When a V_N–2F complex near the interface of SiO2 on the polar GaN faces (1.3 Å into the GaN from interface 1, the Ga face, (0001), of GaN against SiO2) is calculated with r2SCAN meta-GGA (remark: one site in one model; the defect moves or rebonds away from this site; includes a wider rearrangement of the stack; not checked against measurements), the binding energy (positive if bound) relative to 2 separate atoms of interstitial F 4.9 Å into the GaN (Fermi level at the CBM of GaN) is 5.46 eV.